Simulation summary

PBEsol gives monoclinic Rb4AgFeF8 (C2/m, #12) (under uniaxial strain of +2% in the [010] direction, other dimensions fixed) (remark: not the ground state) a mean nearest-neighbor separation of 2.273 angstrom, a shortest bond length from Fe to its first coordination sphere of 1.904 angstrom and a first-shell Fe bond distance (max.) of 2.159 angstrom.
PBEsol gives orthorhombic AgZn2GaS4 (Pmn2_1, #31) (lattice fixed to that of AgCd2GaS4) a mean nearest-neighbor separation of 2.411 angstrom and a mean Zn-site bond distance (CN = 4) of 2.431 angstrom.
r²SCAN gives orthorhombic Ca2Cr2O5 (Pbam, #55) (+2% equibiaxial strain in (001), other strain components zero) (remark: not the ground state) a mean nearest-neighbor separation of 2.024 angstrom, a shortest bond length from O to its first coordination sphere of 1.881 angstrom and a first-shell O bond distance (max.) of 1.971 angstrom.
PBE gives trigonal Al3AsSb2 (P3m1, #156) (+3% equibiaxial strain in (11-20), other strain components zero) a mean nearest-neighbor separation of 2.633 angstrom, a shortest bond length from Sb to its first coordination sphere of 2.696 angstrom and a first-shell Sb bond distance (max.) of 2.763 angstrom.
PBE gives Mn4Al11 (P-1) (+3.6% biaxial strain in the (100) plane, other dimensions held) (remark: doubtful) a mean nearest-neighbor separation of 2.514 angstrom, a shortest bond length from Al to its first coordination sphere of 2.406 angstrom and a first-shell Al bond distance (max.) of 3.069 angstrom.
PBE gives rhombohedral Hg3Zn2Se2Te3 (R3m, #160) (under uniaxial strain of +2.4% in the [11-20] direction, other dimensions fixed) a mean nearest-neighbor separation of 2.683 angstrom, a shortest bond length from Se to its first coordination sphere of 2.491 angstrom and a first-shell Se bond distance (max.) of 2.757 angstrom.
PBE gives tetragonal K3BiNb2O9 (P4mm, #99) (+3.6% equibiaxial strain in (001), other strain components zero) a mean nearest-neighbor separation of 2.223 angstrom, a shortest bond length from Nb to its first coordination sphere of 1.916 angstrom and a first-shell Nb bond distance (max.) of 2.125 angstrom.
PBEsol predicts that Hf2VN3 (I4/mmm) (on the lattice of Hf2ZrN3) has a mean nearest-neighbor separation of 2.185 angstrom and a mean V-site bond distance (CN = 6) of 2.255 angstrom.